{"compound": "O interstitial in 2:3:1 (In:Ga:Zn) amorphous In-Ga-Zn oxide", "system": "at a site where it rests at charge 0 as a peroxide ion, with O bonded to Ga at 1.93 Å, In at 2.18 Å, In at 2.41 Å, and O bonded to Ga at 2.04 Å, Ga at 2.25 Å, Fermi level at the conduction band minimum, against ½O2", "method": "HISS", "remark": "a learned potential made the glass; not checked against measurements, and a related check on crystals missed; one site in one model", "formation energy (charge 0) [eV]": 1.07, "formation energy (charge -2) [eV]": -2.10}
{"compound": "periodic bulk crystal of NiCl2", "space_group": "R-3m", "system": "etch reaction NiCl2(s) + Hdmae(g) → NiCl(dmae)(g) + HCl(g) (dmae = 2-dimethylaminoethoxide)", "method": "RPBE//r2SCAN+rVV10", "remark": "only r2SCAN+rVV10 has a lab check's verdict", "overall reaction energy per atom removed [eV]": 0.90}